Relaxed structures from a DFT study of Ge on B's site at the As core of the 30° Shockley partial in BAs (F-43m)

They can include metastable forms and reference structures, such as a clean host or a free molecule. Learned potentials proposed many of the starting structures, and made any amorphous part.

The defect in the dipole's cell (As288B287Ge, charge +1), relaxed in r2SCAN:
576
Lattice="18.0959 -16.6167 0.8433 17.1672 16.6167 -0.6945 0 0 13.5337" pbc="T T T"
As 10.567 7.966 -0.266
As 22.322 7.944 -0.151
B 12.536 8.644 -0.169
B 24.263 8.649 -0.217
B 14.581 3.104 -0.058
As 14.529 5.179 -0.115
As 20.402 5.182 -0.095
B 16.485 5.865 -0.094
B 22.341 5.879 -0.14
As 16.465 7.938 -0.107
B 18.419 8.622 -0.103
As 12.549 10.725 -0.148
As 18.422 10.693 -0.078
B 14.522 11.4 -0.087
B 20.373 11.374 -0.099
As 18.513 2.416 -0.021
B 20.448 3.111 -0.048
As 20.392 13.441 -0.038
As 14.568 13.475 -0.015
B 16.539 14.166 0.009
As 10.864 -0.382 0.129
As 16.673 -0.35 0.087
B 12.778 0.331 0.075
B 18.601 0.342 0.067
B 10.941 -2.457 0.234
B 22.659 -2.408 0.225
As 24.714 -5.852 0.382
B 9.048 -5.255 0.38
As 9.037 -3.207 0.355
As 26.688 -3.018 0.422
As 7.095 -5.918 0.491
B 26.685 -5.131 0.473
B 5.163 -2.504 0.634
B 28.706 -2.376 0.774
B 3.273 0.356 0.862
As 5.106 -0.435 0.999
As 34.756 -0.355 0.982
B 32.844 0.352 1.026
As 3.545 2.436 1.025
B 5.553 3.145 1.144
As 28.85 -0.298 1.159
As 5.596 5.217 1.189
B 29.117 3.182 1.298
As 29.143 5.232 1.325
B 7.593 5.863 1.33
B 25.256 5.916 1.44
As 25.243 7.967 1.445
B 9.572 8.665 1.393
As 9.649 2.372 1.506
As 27.183 2.52 1.487
As 11.57 5.176 1.498
As 23.325 5.197 1.538
As 13.519 7.948 1.539
As 21.438 2.423 1.644
B 11.609 3.094 1.567
B 23.364 3.129 1.581
As 17.471 5.176 1.608
B 13.533 5.868 1.558
B 19.419 5.865 1.597
As 19.397 7.934 1.585
B 15.482 8.629 1.581
B 21.344 8.622 1.554
As 15.493 10.707 1.607
As 21.343 10.685 1.575
B 17.454 11.391 1.624
As 7.976 -0.499 1.731
B 21.538 0.349 1.728
As 15.577 2.413 1.659
B 17.522 3.104 1.658
As 17.491 13.467 1.692
B 19.444 14.161 1.683
As 13.746 -0.356 1.791
As 19.605 -0.347 1.76
As 25.4 -0.296 1.751
B 9.832 0.309 1.786
B 15.68 0.34 1.764
As 15.79 -14.173 1.863
B 17.747 -13.475 1.854
As 17.801 -11.401 1.915
B 19.763 -10.713 1.935
B 15.871 -7.945 1.947
As 15.855 -5.875 1.932
B 17.802 -5.185 1.923
As 11.907 -3.132 1.933
As 17.756 -3.112 1.871
B 13.837 -2.43 1.876
B 19.702 -2.421 1.87
B 13.918 -10.699 1.961
As 13.924 -8.635 1.976
As 19.784 -8.636 1.956
B 21.748 -7.948 2.001
As 21.742 -5.869 1.977
B 11.947 -5.202 1.978
B 23.704 -5.173 2.039
As 23.671 -3.093 1.966
B 25.622 -2.359 2.023
As 25.701 -8.655 2.145
B 10.026 -7.969 2.066
As 10.011 -5.912 2.064
B 8.049 -2.51 2.057
As 27.68 -5.852 2.209
B 6.122 -5.256 2.216
B 27.166 0.569 2.175
As 6.133 -3.206 2.265
B 29.664 -5.193 2.376
As 29.705 -3.112 2.453
B 31.704 -2.441 2.526
As 2.334 -0.356 2.54
B 6.301 0.315 2.573
B 0.427 0.352 2.572
As 31.895 -0.356 2.702
B 30.019 0.347 2.783
As 6.542 2.389 2.82
As 30.081 2.45 2.933
B 28.173 5.924 3.033
B 8.575 3.03 3.106
B 26.212 3.286 3.138
As 8.579 5.14 3.067
As 26.211 5.291 3.129
As 10.555 7.953 3.12
B 10.556 5.854 3.155
B 22.347 5.874 3.242
As 22.324 7.938 3.232
B 12.528 8.637 3.217
B 24.271 8.627 3.168
As 12.542 10.724 3.24
As 12.619 2.401 3.303
As 24.329 2.458 3.276
B 14.573 3.101 3.327
B 20.454 3.107 3.334
As 14.526 5.176 3.269
As 20.405 5.178 3.287
B 16.482 5.864 3.29
As 16.464 7.939 3.276
B 18.42 8.625 3.28
As 18.426 10.699 3.305
B 14.516 11.398 3.301
B 20.379 11.386 3.285
As 20.41 13.461 3.345
B 18.617 0.342 3.443
B 24.366 0.368 3.39
As 18.517 2.415 3.36
As 14.559 13.475 3.377
B 16.529 14.167 3.4
As 18.697 -14.174 3.539
B 16.765 -2.424 3.548
As 10.789 -0.379 3.521
As 16.681 -0.35 3.461
As 22.482 -0.337 3.457
B 12.732 0.327 3.466
B 14.847 -13.467 3.579
B 20.677 -13.476 3.566
As 14.884 -11.396 3.633
As 20.735 -11.4 3.631
B 16.834 -10.708 3.615
As 16.848 -8.635 3.635
B 18.802 -7.947 3.642
As 18.79 -5.874 3.625
B 14.872 -5.189 3.62
B 20.744 -5.185 3.649
As 14.826 -3.118 3.57
As 20.699 -3.112 3.588
B 10.915 -2.45 3.623
B 22.646 -2.408 3.611
B 22.709 -10.708 3.705
As 11.006 -8.644 3.736
As 22.735 -8.629 3.714
B 12.949 -7.949 3.676
As 12.931 -5.884 3.66
B 24.711 -7.949 3.804
As 24.716 -5.853 3.766
B 9.032 -5.227 3.775
As 8.997 -3.159 3.758
As 26.703 -3.032 3.8
As 7.094 -5.933 3.879
B 26.69 -5.137 3.855
B 5.193 -2.473 4.002
B 27.225 0.564 4.001
B 28.733 -2.393 4.136
As 5.295 -0.383 4.194
B 3.375 0.343 4.22
As 34.725 -0.355 4.398
As 28.981 -0.321 4.422
B 32.808 0.352 4.443
As 3.551 2.43 4.406
B 5.551 3.116 4.49
B 29.136 3.189 4.645
As 5.598 5.194 4.558
As 27.214 2.513 4.719
As 29.15 5.234 4.693
B 7.584 5.856 4.712
As 25.244 7.96 4.848
B 9.567 8.662 4.779
As 9.62 2.349 4.889
B 11.593 3.079 4.949
As 11.559 5.163 4.881
As 23.323 5.196 4.93
B 13.526 5.86 4.941
B 25.256 5.912 4.853
As 13.515 7.941 4.922
B 21.343 8.619 4.936
As 25.525 -0.281 5.012
As 15.58 2.412 5.037
As 21.435 2.422 5.035
B 17.524 3.103 5.038
B 23.359 3.129 4.972
As 17.472 5.176 4.989
B 19.419 5.864 4.978
As 19.396 7.933 4.967
B 15.481 8.626 4.964
As 15.494 10.703 4.989
As 21.34 10.683 4.958
B 17.455 11.39 5.006
B 15.688 0.339 5.134
B 21.52 0.348 5.134
As 17.496 13.466 5.071
B 19.452 14.162 5.061
B 17.742 -13.472 5.245
As 13.758 -0.359 5.155
As 19.597 -0.348 5.158
B 9.783 0.293 5.218
As 15.782 -14.173 5.256
As 17.798 -11.399 5.302
B 13.922 -10.697 5.338
B 19.761 -10.709 5.321
As 19.783 -8.633 5.341
B 15.872 -7.945 5.329
As 15.856 -5.876 5.313
B 17.802 -5.186 5.306
As 11.91 -3.138 5.306
As 17.756 -3.114 5.253
As 23.684 -3.081 5.345
B 13.84 -2.433 5.253
B 19.7 -2.422 5.255
As 13.927 -8.635 5.355
B 10.029 -7.981 5.444
B 21.747 -7.942 5.387
As 10.018 -5.93 5.434
As 21.744 -5.863 5.362
B 11.95 -5.209 5.357
B 23.711 -5.166 5.421
B 25.647 -2.345 5.386
As 25.697 -8.661 5.529
B 8.043 -2.547 5.518
As 27.675 -5.853 5.596
B 6.116 -5.258 5.597
As 6.12 -3.207 5.648
B 29.656 -5.189 5.766
As 29.69 -3.103 5.848
B 31.682 -2.434 5.918
As 8.046 -0.554 5.943
As 2.383 -0.358 5.887
B 6.234 0.328 5.887
B 0.47 0.351 5.933
As 31.792 -0.342 6.118
B 29.845 0.381 6.206
As 6.527 2.39 6.188
As 30.03 2.464 6.323
As 8.575 5.136 6.449
B 28.182 5.899 6.411
B 8.569 3.028 6.487
B 26.273 3.114 6.511
As 26.246 5.196 6.506
B 10.553 5.85 6.537
As 10.554 7.948 6.502
B 24.263 8.633 6.548
B 22.34 5.874 6.626
As 22.321 7.937 6.615
B 12.528 8.633 6.598
As 12.544 10.718 6.619
B 24.514 0.379 6.739
As 12.63 2.399 6.68
As 18.515 2.414 6.742
As 24.351 2.439 6.652
B 14.581 3.103 6.706
B 20.449 3.109 6.717
As 14.528 5.177 6.651
As 20.401 5.179 6.67
B 16.484 5.864 6.672
As 16.464 7.938 6.659
B 18.419 8.623 6.663
As 18.424 10.697 6.688
B 14.518 11.396 6.679
B 20.376 11.382 6.668
As 20.401 13.456 6.728
As 16.682 -0.351 6.839
As 22.561 -0.337 6.818
B 12.796 0.327 6.838
B 18.606 0.341 6.825
As 14.564 13.473 6.752
B 16.534 14.166 6.774
As 18.707 -14.175 6.919
B 20.68 -13.478 6.945
As 14.831 -3.123 6.949
B 16.767 -2.425 6.929
As 10.886 -0.385 6.896
B 14.823 -13.472 6.967
As 14.874 -11.398 7.018
As 20.737 -11.403 7.012
B 16.828 -10.709 7
As 16.845 -8.635 7.019
B 18.801 -7.947 7.026
As 12.934 -5.894 7.04
As 18.79 -5.872 7.008
B 14.874 -5.194 7.001
B 20.746 -5.181 7.032
As 20.705 -3.106 6.969
B 10.937 -2.47 7.007
B 22.659 -2.408 6.991
B 22.713 -10.722 7.079
As 11.008 -8.665 7.114
As 22.736 -8.638 7.094
B 12.949 -7.959 7.057
As 24.713 -5.853 7.15
As 9.043 -3.272 7.135
B 24.709 -7.951 7.187
B 9.057 -5.301 7.155
B 26.683 -5.131 7.241
As 26.687 -3.019 7.19
As 7.095 -5.941 7.256
B 5.178 -2.475 7.374
B 28.704 -2.376 7.541
As 5.226 -0.37 7.518
B 3.332 0.348 7.607
As 34.749 -0.355 7.746
B 32.838 0.353 7.793
As 3.545 2.431 7.791
As 28.848 -0.297 7.927
B 5.551 3.109 7.873
As 5.597 5.189 7.94
B 29.116 3.182 8.065
As 29.143 5.232 8.091
B 7.584 5.853 8.095
B 25.256 5.909 8.207
As 25.245 7.955 8.21
B 9.568 8.66 8.159
As 9.65 2.356 8.265
As 27.182 2.52 8.255
B 11.613 3.086 8.329
B 23.364 3.126 8.348
As 11.567 5.167 8.262
As 23.324 5.193 8.304
B 13.531 5.864 8.323
As 13.517 7.944 8.305
B 15.481 8.628 8.347
B 21.343 8.616 8.319
As 21.34 10.677 8.339
As 15.586 2.413 8.42
As 21.438 2.421 8.41
B 17.527 3.105 8.422
As 17.474 5.176 8.373
B 19.42 5.863 8.362
As 19.397 7.932 8.35
As 15.491 10.705 8.373
B 17.452 11.39 8.389
B 19.442 14.159 8.443
As 13.799 -0.361 8.534
As 19.605 -0.348 8.525
As 25.398 -0.296 8.519
B 15.712 0.34 8.516
B 21.537 0.349 8.494
As 17.489 13.466 8.454
As 15.789 -14.172 8.631
B 17.746 -13.473 8.622
As 17.758 -3.113 8.635
B 13.857 -2.437 8.635
B 19.702 -2.421 8.636
B 9.913 0.307 8.579
As 17.799 -11.4 8.683
B 13.918 -10.7 8.727
B 19.762 -10.712 8.703
As 13.925 -8.636 8.741
As 19.783 -8.636 8.724
B 15.871 -7.946 8.714
As 15.856 -5.876 8.697
As 21.741 -5.868 8.745
B 11.96 -5.222 8.739
B 17.802 -5.185 8.689
As 11.932 -3.152 8.687
As 23.669 -3.092 8.733
B 10.039 -8.007 8.824
B 21.746 -7.947 8.767
As 10.036 -5.97 8.816
B 23.703 -5.172 8.806
B 8.076 -2.622 8.843
B 25.621 -2.358 8.79
As 8.093 -0.589 8.773
As 25.697 -8.662 8.911
B 27.165 0.569 8.944
As 27.678 -5.855 8.976
B 6.119 -5.27 8.971
As 6.127 -3.223 9.008
B 29.662 -5.195 9.142
As 29.703 -3.113 9.22
B 6.276 0.303 9.182
B 31.703 -2.442 9.293
As 2.352 -0.36 9.272
B 0.439 0.35 9.319
As 31.893 -0.356 9.468
B 30.018 0.348 9.551
As 6.554 2.371 9.56
As 30.08 2.451 9.701
As 8.582 5.134 9.829
B 28.174 5.918 9.804
B 8.588 3.021 9.867
B 26.211 3.285 9.907
As 26.211 5.29 9.898
B 10.559 5.852 9.919
As 10.556 7.952 9.885
B 24.269 8.621 9.934
As 24.328 2.458 10.044
As 14.533 5.18 10.033
B 22.346 5.872 10.009
As 16.466 7.938 10.042
As 22.323 7.934 9.998
B 12.529 8.637 9.983
B 18.419 8.622 10.046
As 12.542 10.723 10.006
B 20.373 11.375 10.048
As 12.645 2.405 10.062
As 18.519 2.415 10.127
B 14.589 3.108 10.09
B 20.455 3.107 10.101
As 20.405 5.177 10.054
B 16.487 5.866 10.055
As 18.423 10.693 10.07
B 14.517 11.398 10.067
As 20.4 13.442 10.101
As 14.56 13.476 10.143
As 16.689 -0.35 10.229
As 22.479 -0.337 10.225
B 12.843 0.334 10.203
B 18.621 0.342 10.211
B 24.363 0.367 10.158
B 16.531 14.166 10.164
As 18.7 -14.177 10.305
B 14.847 -13.466 10.347
B 20.681 -13.48 10.333
As 14.835 -3.12 10.337
B 16.77 -2.424 10.315
As 10.96 -0.379 10.253
As 14.883 -11.396 10.401
As 20.736 -11.405 10.396
B 16.833 -10.707 10.383
As 16.847 -8.635 10.404
B 12.951 -7.953 10.444
B 18.801 -7.947 10.41
As 12.937 -5.89 10.429
As 18.788 -5.873 10.393
B 14.876 -5.191 10.388
B 20.743 -5.185 10.416
As 20.698 -3.111 10.356
B 10.958 -2.473 10.376
B 22.645 -2.407 10.379
B 22.711 -10.719 10.457
As 11.01 -8.654 10.508
As 22.736 -8.636 10.475
As 24.715 -5.854 10.531
B 9.068 -5.325 10.519
As 9.067 -3.304 10.487
B 24.71 -7.95 10.568
As 7.098 -5.941 10.639
B 26.69 -5.137 10.62
As 26.702 -3.032 10.566
B 5.177 -2.507 10.725
As 5.233 -0.434 10.814
B 27.225 0.564 10.77
B 28.733 -2.393 10.903
B 3.354 0.336 10.963
As 34.736 -0.356 11.154
As 28.981 -0.32 11.189
B 32.815 0.351 11.205
As 3.56 2.421 11.173
B 5.567 3.108 11.245
As 5.602 5.197 11.314
B 29.135 3.19 11.415
As 27.214 2.513 11.487
As 29.149 5.236 11.466
B 7.594 5.86 11.474
B 9.571 8.665 11.544
As 8.268 -0.657 11.579
As 9.663 2.356 11.648
As 11.574 5.174 11.644
B 25.255 5.915 11.622
As 25.243 7.963 11.618
B 11.619 3.092 11.711
B 23.358 3.13 11.74
As 23.322 5.197 11.698
B 13.536 5.867 11.706
B 19.421 5.866 11.745
As 13.521 7.946 11.688
As 19.398 7.936 11.733
B 15.484 8.628 11.73
B 21.346 8.624 11.702
As 21.345 10.689 11.722
As 25.524 -0.281 11.779
As 15.584 2.415 11.807
As 21.434 2.422 11.804
B 17.527 3.105 11.806
As 17.474 5.178 11.756
As 15.495 10.704 11.756
B 17.456 11.388 11.772
As 17.497 13.464 11.837
B 19.456 14.153 11.824
As 13.779 -0.357 11.934
As 19.594 -0.347 11.93
B 9.982 0.298 11.916
B 15.701 0.341 11.91
B 21.518 0.349 11.904
As 15.784 -14.174 12.022
B 17.744 -13.475 12.011
As 17.755 -3.113 12.023
B 13.851 -2.433 12.021
B 19.699 -2.421 12.024
As 17.799 -11.401 12.068
B 13.922 -10.696 12.108
B 19.762 -10.711 12.087
As 13.926 -8.633 12.127
As 19.784 -8.634 12.107
B 15.871 -7.944 12.098
As 15.855 -5.875 12.084
As 21.745 -5.865 12.128
B 11.955 -5.212 12.127
B 17.801 -5.185 12.075
As 11.925 -3.142 12.077
As 23.683 -3.081 12.111
B 10.033 -7.989 12.221
B 21.749 -7.946 12.151
As 10.026 -5.943 12.213
B 23.71 -5.166 12.187
B 8.111 -2.596 12.179
B 25.647 -2.346 12.153
As 25.7 -8.657 12.292
As 27.676 -5.851 12.362
B 6.123 -5.238 12.36
As 6.137 -3.174 12.393
B 29.658 -5.187 12.532
As 29.692 -3.102 12.614
As 2.387 -0.369 12.648
B 31.685 -2.434 12.685
B 0.476 0.347 12.695
Ge 6.549 0.241 12.824
As 31.798 -0.342 12.882
B 29.849 0.381 12.971
As 6.609 2.589 13.003
As 30.032 2.463 13.091
As 8.614 5.179 13.214
B 28.18 5.906 13.186
B 8.643 3.091 13.261
B 26.273 3.117 13.279
As 26.245 5.2 13.275
B 10.578 5.878 13.303
As 24.351 2.44 13.42
B 24.514 0.379 13.506
As 12.631 2.404 13.452
As 22.562 -0.337 13.586
As 18.71 -14.178 13.684
B 14.824 -13.473 13.734
B 20.684 -13.48 13.71
As 14.826 -3.118 13.725
As 20.705 -3.107 13.737
B 16.763 -2.424 13.701
As 14.875 -11.399 13.786
As 20.74 -11.405 13.777
B 16.829 -10.71 13.767
B 22.716 -10.724 13.844
As 16.846 -8.636 13.787
B 12.947 -7.954 13.829
B 18.801 -7.947 13.793
As 12.929 -5.887 13.816
As 18.791 -5.872 13.776
B 14.871 -5.19 13.774
B 20.747 -5.182 13.799
As 11.004 -8.655 13.895
As 22.738 -8.638 13.858
B 24.711 -7.951 13.952
